DFT results

The neutral V_{C} defect (next to 6 Ti) in HfNbTi3C5 (space group I4mm) (supercell size: 50 atoms, reference: pure elements) was studied in PET-MAD-S 1.6 (machine-learned potential), where its energy of formation equals 0.8 eV. Within r²SCAN, a neutral Nb vacancy (site 2 of 2) in HfTa3Nb2N6 (space group P3m1) (48-atom cell, from the pure elements) is found to have an energy of formation of 2.4 eV. Within PET-MAD-S 1.6 (machine-learned potential), the neutral V_{Sb} defect in Ga3As2Sb (space group P-4m2) (supercell size: 24 atoms, reference: pure elements) is found to have an energy of formation of 3.1 eV. A neutral S-on-In antisite (1-fold site) in In2SiS3 (space group P-1) (36-atom cell, from the pure elements) was studied in vdW-DF-cx (remark: doubtful: it includes the strain energy of another functional's geometry), where its energy of formation equals 1.5 eV.